First-principles data

Within PBE0-D3(BJ), the gas-phase reaction TaF4(NHtBu) → TaF4 + NHtBu is found to have a R(Ta-N_LG) in the reactant, LG = leaving group of 1.932 angstrom, a Σ(Wiberg-Mayer bond orders) to the leaving ligand of 1.16, a relaxed force constant of the breaking bond of 415 N/m, a Bader charge of the leaving ligand in the reactant of -0.40 e and a ΔE_elec for dissociation into unrelaxed fragments of 449 kJ mol⁻¹.
the gas-phase reaction Ta(NtBu)(NEtMe)3 → Ta(NtBu)(NEtMe)2 + NEtMe was studied in PBE0-D3(BJ), where its R(Ta-N_LG) in the reactant, LG = leaving group equals 2.015 angstrom, its Σ(Wiberg-Mayer bond orders) to the leaving ligand equals 0.87, its relaxed force constant of the breaking bond equals 311 N/m, its Bader charge of the leaving ligand in the reactant equals -0.58 e and its ΔE_elec for dissociation into unrelaxed fragments equals 404 kJ mol⁻¹.
Within PBE0-D3(BJ), the gas-phase reaction TaCl4(hmds) → TaCl4 + hmds (hmds: bis(trimethylsilyl)amido) is found to have a R(Ta-N_LG) in the reactant, LG = leaving group of 1.905 angstrom, a Σ(Wiberg-Mayer bond orders) to the leaving ligand of 1.27, a relaxed force constant of the breaking bond of 391 N/m, a Bader charge of the leaving ligand in the reactant of -0.32 e and a ΔE_elec for dissociation into unrelaxed fragments of 522 kJ mol⁻¹.
the gas-phase reaction TaF5(py) → TaF5 + pyridine (py: pyridine) was studied in PBE0-D3(BJ), where its R(Ta-N_LG) in the reactant, LG = leaving group equals 2.300 angstrom, its Σ(Wiberg-Mayer bond orders) to the leaving ligand equals 0.37, its relaxed force constant of the breaking bond equals 131 N/m, its Bader charge of the leaving ligand in the reactant equals 0.14 e and its ΔE_elec for dissociation into unrelaxed fragments equals 183 kJ mol⁻¹.
Within PBE0-D3(BJ), the gas-phase reaction Ta(NMe2)5 → Ta(NMe2)4 + NMe2 is found to have a R(Ta-N_LG) in the reactant, LG = leaving group of 2.039 angstrom, a Σ(Wiberg-Mayer bond orders) to the leaving ligand of 0.90, a relaxed force constant of the breaking bond of 269 N/m, a Bader charge of the leaving ligand in the reactant of -0.54 e and a ΔE_elec for dissociation into unrelaxed fragments of 380 kJ mol⁻¹.